Calculated properties

According to mBJ, AuBiCl4 [C2/m, No. 12] (remark: doubtful) has a hole mass (harmonic mean over directions) of 2.860 m_e.
According to PBE, AgCuBr2 [P3m1] (+1.5% biaxial strain in the (0001) plane) has a hole mass (harmonic mean over directions) of 0.547 m_e, an energy relative to the unstrained cell of 1.409 meV/atom and a mean in-plane stress, positive in tension of 0.580 GPa.
According to PBE, SnPtS4 [P2/m, No. 10] has a hole mass (harmonic mean over directions) of 0.478 m_e.
According to GFN1-xTB (tight binding), a sheet of CuBr (on the lattice of CuI) has a hole mass (harmonic mean over directions) of 7.378 m_e.
At the WC level, HfSiO4 [P-421m, No. 113] (at 5 GPa) shows a hole mass (harmonic mean over directions) of 2.119 m_e.
According to revPBE, t-ZrO2 ((110) in-plane biaxial strain of -3.6%, no out-of-plane cell relaxation) (remark: doubtful) has a hole mass (harmonic mean over directions) of 1.057 m_e.
At the PBEsol level, AlAs shows a hole mass (harmonic mean over directions) of 0.232 m_e.
At the mBJ level, ScCu2InO4 [P2/m, No. 10] (under biaxial strain of +1% in the (001) plane) (remark: doubtful) shows a hole mass (harmonic mean over directions) of 4.445 m_e.
According to mBJ, ordered LiTa0.5Nb0.5O3 [Fm-3m, No. 225] (at 7.5 GPa) (remark: doubtful) has a hole mass (harmonic mean over directions) of 1.797 m_e.
At the optB88-vdW level, Sc2TiSiO7 [Cm, No. 8] (remark: doubtful: the k-points may have missed a band edge, or a crossing of bands) shows a hole mass (harmonic mean over directions) of 4.463 m_e.
According to PBE+D3(BJ), SiPI [Ima2, No. 46] (remark: doubtful: the gap is so narrow that the bands may be inverted) has a hole mass (harmonic mean over directions) of 0.857 m_e.
According to r²SCAN+rVV10, Ga2B2N3As [Pmm2, No. 25] (at 2 GPa) has a hole mass (harmonic mean over directions) of 1.181 m_e.
According to LDA, ordered MoSe1.25S0.75 [Cm, No. 8] ([010] axis strained uniaxially by +0.5%) has a hole mass (harmonic mean over directions) of 0.883 m_e, an energy relative to the unstrained cell of 0.281 meV/atom and a uniaxial stress, positive in tension of 0.948 GPa.
At the PBEsol level, CsRbLi4Br6 [C2/m, No. 12] shows a hole mass (harmonic mean over directions) of 0.896 m_e.
At the revPBE level, Li2TaSbO6 [R3] shows a hole mass (harmonic mean over directions) of 2.346 m_e.
According to r²SCAN+rVV10, GaSc3O6 [R3, No. 146] (under biaxial strain of +2% in the (0001) plane) has a hole mass (harmonic mean over directions) of 1.188 m_e.
At the PBE+D3(BJ) level, demicheleite-(Cl) (BiSCl) ([010] axis strained uniaxially by -4.5%) shows a hole mass (harmonic mean over directions) of 0.719 m_e, an energy relative to the unstrained cell of 9.667 meV/atom and a uniaxial stress, positive in tension of -2.689 GPa.
At the PBE level, Al2InN3 [P-3m1] (remark: doubtful) shows a hole mass (harmonic mean over directions) of 0.780 m_e.
At the PBE level, GeZrO3 [I4/m, No. 87] (at 0.5 GPa) shows a hole mass (harmonic mean over directions) of 1.604 m_e.
According to LDA, HfZrSnS6 [P3m1, No. 156] ((0001) in-plane biaxial strain of +2%, no out-of-plane cell relaxation) has a hole mass (harmonic mean over directions) of 0.612 m_e.
According to LDA, CsZnF3 [Pm-3m] (remark: doubtful) has a hole mass (harmonic mean over directions) of 1.148 m_e.
At the LDA level, Ag3Cu3N2 [P-4m2] (+0.75% uniaxial strain along [110]) shows a hole mass (harmonic mean over directions) of 0.257 m_e.
According to LDA, MgSn5O6 [Pm, No. 6] has a hole mass (harmonic mean over directions) of 0.855 m_e.
At the rev-vdW-DF2 level, ScGe2SbSe5 [P3m1, No. 156] (remark: doubtful) shows a hole mass (harmonic mean over directions) of 0.806 m_e.
According to LDA, GaB2N2P [P3m1] has a hole mass (harmonic mean over directions) of 0.380 m_e.
At the r²SCAN+rVV10 level, ZnSn3O4 [P4mm] (remark: doubtful) shows a hole mass (harmonic mean over directions) of 0.823 m_e.
According to LDA, Os4GeSi3 [R3] (+1.5% biaxial strain in the (11-20) plane) (remark: doubtful) has a hole mass (harmonic mean over directions) of 0.889 m_e.
According to LDA, GeBi3SbTe7 [P3m1, No. 156] has a hole mass (harmonic mean over directions) of 0.073 m_e.
According to LDA, Sr3MgPtO6 [R-3c, No. 167] ([1-100] axis strained uniaxially by +1.6%) (remark: doubtful: the differences between the cells may be largely numerical noise or rounding) has a hole mass (harmonic mean over directions) of 1.705 m_e.
According to PBE, ordered W0.5Mo0.5S1.5Se0.5 [Cm, No. 8] (under biaxial strain of +0.75% in the (100) plane) has a hole mass (harmonic mean over directions) of 0.748 m_e.
According to GLLB-SC, MgVAsO6 [Cm, No. 8] (remark: doubtful) has a hole mass (harmonic mean over directions) of 4.396 m_e.
According to r2SCAN, ordered Ge0.5Si0.5O2 [F-43m, No. 216] (remark: doubtful) has a hole mass (harmonic mean over directions) of 1.729 m_e.